DFT results

Compound & Symmetry & System & Method & Result \\
\hline
intermetallic WPt$_{6}$Ni & P4/mmm & substitutional Ir on the Pt site (next to 8 Pt and 4 W), 1 in every 24 substituted & DFT-r2SCAN & DOS near E$_{F}$ (about ±0.4 eV) 0.801 states/eV per atom; spin polarisation of the electronic states near the Fermi level -25.99 %; total magnetization of the cell 5.785 Bohr magnetons; highest spin magnetic moment among all atomic sites 1.010 Bohr magnetons \\
Ba$_{3}$SrSnS$_{5}$ (barium strontium tin sulfide) & Cm & - & DFT-HSE06 & computed E$_{gap}$ 2.34 eV \\